According to PET-OMat-S (machine-learned potential), ordered Pd2Ge0.5Si0.5 (space group No. 123) (remark: without LO-TO splitting) has a highest phonon wavenumber at q = 0 (without LO–TO splitting) of 338 cm^-1.